Computed values

LAK with a full core hole on r2SCAN geometries run on amorphous InGaZnO4, O atom (of those within 4 Å) whose 1s level changes most at an O vacancy (charge +2) (remark: such values missed their lab check; a learned potential made the glass; some sites include a lasting rearrangement of the glass) finished: site-averaged oxygen K-edge X-ray absorption centroid shift (6 sites bonded to 1 indium and 2 gallium atoms, each referenced to the same atom without the defect) = -0.06 eV, shift of the centroid of the O K-edge absorption (relative to the same atom without the defect, mean over the 6 sites where it's bonded to 1 In, 1 Ga and 1 Zn) = -0.06 eV, shift of the centroid of the O K-edge absorption (relative to the same atom without the defect, mean over the 9 sites where it's bonded to 1 In, 1 Ga and 2 Zn) = -0.17 eV, site-averaged oxygen K-edge X-ray absorption centroid shift (3 sites bonded to 1 indium and 2 zinc atoms, each referenced to the same atom without the defect) = -0.24 eV
r2SCAN with a full core hole run on amorphous In-Ga-Zn-O (In:Ga:Zn = 3:1:2), O atom (of those within 4 Å) whose 1s level changes most at an O vacancy (charge +2) (remark: such values missed their lab check; a learned potential made the glass; some sites include a lasting rearrangement of the glass) finished: change in centroid energy of an atom's O K-edge absorption on introducing the defect, average of 16 sites = -0.02 eV, O K-edge XANES centroid shift vs. the same atom without the defect (min of 16 sites) = -0.30 eV, shift in the center of gravity of the O K-edge absorption spectrum relative to the same atom in the defect-free structure, highest value among 16 sites = 0.34 eV, 1σ spread in the O K-edge centroid shift across 16 sites = 0.19 eV